Calculated properties

Within r2SCAN meta-GGA, orthorhombic In<sub>3</sub>Mg<sub>6</sub>Ni (Pnnm) is found to have an average volume per atom of 21.6 Å3/atom.